DFT results

SevenNet-0 (machine-learned potential) gives Ga6P3As2Sb (P3m1) a Hill shear modulus of 25.06 GPa, a Young's modulus (Voigt–Reuss–Hill average) of 66.18 GPa, an elastic modulus C11 of 96.30 GPa, an elastic modulus C12 of 43.98 GPa, an elastic modulus C13 of 40.97 GPa and an elastic modulus C33 of 108.9 GPa.

DFT-PBEsol gives hexagonal WO3 (P6/mmm) a Hill shear modulus of 117.3 GPa, a Young's modulus (Voigt–Reuss–Hill average) of 290.9 GPa, an elastic modulus C11 of 390.2 GPa, an elastic modulus C12 of 91.44 GPa, an elastic modulus C13 of 32.45 GPa and an elastic modulus C33 of 596.6 GPa.